First-principles data

At the dielectric-dependent r2SCAN hybrid on r2SCAN geometries level, interstitial W at the 30° Shockley partial in Si (Fd-3m) (Burgers vector 1/6⟨112⟩, line along ⟨110⟩, glide plane (111), core structure: glide set, with its core atoms paired along the line, one defect per 15.4 Å of line) (remark: the same calculation in r2SCAN missed its lab check) shows an E_b to the dislocation (q = 0, E_b > 0 attractive) of 0.12 eV.
According to RPBE on PBEsol geometries, F interstitial at the 60° 1/2⟨110⟩ dislocation in Rh (Fm-3m, #225) (Burgers vector 1/2⟨110⟩, line along ⟨110⟩, glide plane (111), one defect per 8.0 Å of line) (remark: the same calculation in r2SCAN missed its lab check in other metals) has a defect–dislocation binding energy, positive for attraction of 2.12 eV.
According to r2SCAN on RPBE geometries, Co-site Ge at an ⟨a⟩ edge dislocation of the prismatic slip system in Co (P6₃/mmc, #194) (Burgers vector 1/3⟨11-20⟩, line along [0001], glide plane (1-100), one defect per 8.2 Å of line) (remark: this method missed its lab check in other metals; this method wrongly puts fcc cobalt below hcp) has a defect–dislocation binding energy, positive for attraction of 0.33 eV.
At the r2SCAN on PBEsol geometries level, substitutional Mo on the W site at the 1/2⟨111⟩ edge dislocation in W (Im-3m, #229) (Burgers vector 1/2⟨111⟩, line along ⟨112⟩, glide plane (110), one defect per 7.7 Å of line) (remark: this method missed its lab check) shows a defect–dislocation binding energy, positive for attraction of 0.12 eV.
According to PBEsol, Ru-site Ge at an ⟨a⟩ edge dislocation of the prismatic slip system in Ru (P6₃/mmc, #194) (Burgers vector 1/3⟨11-20⟩, line along [0001], glide plane (1-100), one defect per 8.5 Å of line) (remark: the same calculation in r2SCAN missed its lab check in other metals) has a defect–dislocation binding energy, positive for attraction of 1.36 eV.
According to HSE06 on r2SCAN geometries, Ga substituting for Si at the 30° Si-core basal Shockley partial in SiC (P6₃mc, #186) (4H polytype, Burgers vector 1/3⟨1-100⟩, line along ⟨11-20⟩, glide plane (0001), core structure: glide set, with its core atoms paired along the line, one defect per 12.3 Å of line) (remark: the same calculation in r2SCAN missed its lab check in Si) has an E_b to the dislocation (q = -1, E_b > 0 attractive) of 0.32 eV.
According to r2SCAN, O on As's site at the Ga core of the 30° Shockley partial in GaAs (F-43m) (Burgers vector 1/6⟨112⟩, line along ⟨110⟩, glide plane (111), core structure: glide set, with its core atoms paired along the line, one defect per 16.0 Å of line) (remark: this method missed its lab check in Si) has an E_b to the dislocation (q = 0, E_b > 0 attractive) of 0.86 eV.
According to r2SCAN on PBEsol geometries, O on an interstitial site at the 90° (edge) 1/2⟨111⟩ dislocation in Ta (Im-3m, #229) (Burgers vector 1/2⟨111⟩, line along ⟨112⟩, glide plane (110), one defect per 8.0 Å of line) (remark: this method missed its lab check; may be wrong, to judge by measurements) has a defect–dislocation binding energy, positive for attraction of 0.21 eV.